DFT results

Q: What does ωB97M-V//ωB97X-D3(BJ) give for the gas-phase dissociative electron attachment e⁻ + SiF3(OCH2CF3) → SiF2(OCH2CF3) + F⁻ (remark: not checked against measurements)?
A: The thermochemical threshold energy at 0 K is 3.68 eV.

Q: What does LDA give for perovskite-phase SrTiO3 with La occupying 6 of the Sr sites and Al occupying 6 of the Ti sites in 8 formula units (one quasi-random cell, stress-free, space group Ama2, pseudocubic axes a ≤ b ≤ c, single domain at 0 K and fixed strain) (remark: the same calculation in r2SCAN+rVV10 missed its lab check; omits the quantum motion that keeps real SrTiO3 non-polar)?
A: The lowest principal static permittivity is 27.1, the middle principal static permittivity is 28.5 and the highest principal static permittivity is 33.4.

Task: estimate the HISS result for O interstitial in amorphous In-Ga-Zn-O (In:Ga:Zn = 5:1:6) (at a site where it rests at charge 0 as a peroxide ion, with O bonded to Ga at 1.88 Å, In at 2.37 Å, and O bonded to Zn at 2.01 Å, Zn at 2.12 Å, In at 2.36 Å) (remark: a learned potential made the glass; not checked against measurements, and a related check on crystals missed; one site in one model; includes a lasting rearrangement of the glass).
Answer: transition level below conduction band (0/-2) 1.36 eV and transition level above valence band (0/-2) 1.67 eV

Q: What does r2SCAN + T-matrix give for interstitial Au in 3C-SiC in F-43m (charge +1) (remark: not checked against measurements; the defect's scattering is probably a little low; a weak resonance can come from the cell's size)?
A: The resonant phonon-scattering frequency is 2.2 THz.

Q: What does ωB97M-V//ωB97X-D3(BJ) give for the product complex of the gas-phase ligand exchange Mo(CH2CHCH2)Cp(CO)2 + SiH2Cl2 → MoCpCl(CO)2 + SiH2ClCH2CHCH2 (singlet) (remark: not checked against measurements)?
A: The enthalpy at 298 K relative to the separated reactants is 11.4 kJ/mol.

Task: estimate the r2SCAN result for a B atom occupying an O lattice site in cubic Y2O3 in Ia-3.
Answer: unpaired electrons (charge +5) 0.0, unpaired electrons (charge +4) 1, unpaired electrons (charge +3) 0.0, unpaired electrons (charge +2) 1, unpaired electrons (charge 0) 1 and unpaired electrons (charge -1) 0.0

Task: estimate the r2SCAN+rVV10 result for a C atom (bonded to H, 2 C and Ru, and to Ti of the surface; C-C 1.44 Å, C-Ru 2.22 Å, C-surface Ti 2.52 Å) of intact adsorbed RuCp2 on bare C54-TiSi2(001) (coverage 0.64 per nm²) (remark: the thin slab distorts; the surface is metastable, as it has a lower form; partly dissociated, with a bond stretched by over 18%).
Answer: bond length C-H 1.10 Å and height above the adsorbate-free surface's top heavy atom 2.5 Å

Task: estimate the r2SCAN+rVV10 result for the reaction Si-O + H2O → Si-OH + H-O of one molecule with one Si-O bond in Y2Si2O7 (amorphous) (at one 1.57 Å bond picked for a low transition state, with the attacked Si bonded to 4 O, and the leaving O to 1 Si and 1 Y at an angle of 139° to the bond) (remark: a learned potential made the glass; other bonds change too; includes a lasting rearrangement of the glass).
Answer: zero-point correction to the energy of the molecule beside the bond before it reacts (relative to the free gas and the empty glass) 0.11 eV

Task: estimate the r2SCAN+rVV10 result for one He atom in Ga2O3 (amorphous) (at one cell's lowest site, centred 2.72 Å from the nearest atom of the undisturbed glass, closest contact He to O 2.76 Å, at rest) (remark: a learned potential made the glass).
Answer: harmonic wavenumber of the guest with the glass held still (highest mode) 210 cm-1, harmonic wavenumber of the guest with the glass held still (2nd highest mode) 170 cm-1 and harmonic wavenumber of the guest with the glass held still (3rd highest mode) 110 cm-1

Q: What does r2SCAN on r2SCAN+rVV10 geometries give for a surface As atom (bonded to 3 Ga, and to Ga of the adsorbate; 0.2 Å below the adsorbate-free surface's top heavy atom) beside reacted GaMe3 (split into C2H6Ga (on As) and CH3 (on Ga)) on bare GaAs(110) surface (coverage 0.74 per nm²) (remark: other products may be lower)?
A: The Bader charge of As (ground state) is -0.78 e and the Bader charge of As (with the core hole, counting its charge) is -0.80 e.

Q: What does r2SCAN+rVV10 give for the reaction Si-H + H2O → Si-OH + H2 of one molecule with one Si-H bond in amorphous hydrogenated silicon with 10 at.% hydrogen content (simulated as H12Si108) (at one 1.5 Å bond picked for a low product, with the attacked Si bonded to 1 H and 3 Si, and the leaving H to 1 Si, at the transition state) (remark: a learned potential made the glass)?
A: The imaginary wavenumber with the rest of the glass held still is 1289 cm-1, the distance from the attacked Si to the leaving H is 1.75 Å, the distance from the attacked Si to the molecule's O is 1.85 Å, the distance from the molecule's O to the transferred H is 1.15 Å and the distance from the leaving H to the transferred H is 1.13 Å.

Task: estimate the rev-vdW-DF2 result for the reaction CH2NH2* → CH2* + NH2* on Si-terminated TiSi(210) (axes b < c < a) (remark: this method missed its lab check).
Answer: activation barrier from the adsorbed reactant 1.00 eV

Task: estimate the r2SCAN+rVV10//rev-vdW-DF2 result for cyclo-C(CHCH2)CHCH(O)CHCHCH adsorbed on Mo(111) (remark: the same calculation in rev-vdW-DF2 missed its lab check).
Answer: formation energy (against CH4(g), H2O(g) and H2(g)) 6.37 eV

Task: estimate the r2SCAN molecular dynamics result for one impact of a neutral 25 eV Ar atom on rearranged form of amorphous SiO2 with F (incident along the normal, on a line that passes 0.81 Å from F at the top and 1.47 Å from Si 1.3 Å below the top, slab at 0 K) (remark: not checked against measurements; one trajectory, not a mean; a learned potential made the glass).
Answer: exit angle of the reflected Ar (from the normal) 24 degrees and scattering angle of the reflected Ar (from its incident direction) 156 degrees

Task: estimate the ωB97M-V/C-PCM//B3LYP-D4 with no outer waters result for the aqueous equilibrium [Ti(OH)4(H2O)2] + C2H5NO2 ⇌ [Ti(C2H4NO2)(OH)3(H2O)] + 2 H2O (ligand, in any protonation state: glycinate) (remark: not checked against measurements, and ωB97M-V/SMD's mean absolute error on binding constants is 8.1 log units).
Answer: log10 of the equilibrium constant at 25 °C 11.4

Task: estimate the transition-state theory on rev-vdW-DF2//r2SCAN+rVV10 (no better than guessing on published processes) result for the initial uptake of tetrakis(dimethylamido)hafnium after the inhibitor butylphosphonic acid (100 Pa; a layer with a one-molecule gap in each cell wherever it stays) on bare Cu(111) versus amorphous SiO2 with 4.1 OH per nm² (precursor at 10 Pa) (remark: this method missed its lab check on sticking probabilities; first steps on ideal surfaces, not a film's selectivity; one patch of a glass that a learned potential made; the slab has a lower form; this approach missed its lab check on selectivity; uptake on Cu(111) may be too low; uptake on SiO2 may be too high).
Answer: log10 of the uptake rate on Cu(111) over that on SiO2 (150 °C) -24.3, log10 of the uptake rate on Cu(111) over that on SiO2 (250 °C) -21.4 and log10 of the uptake rate on Cu(111) over that on SiO2 (350 °C) -19.5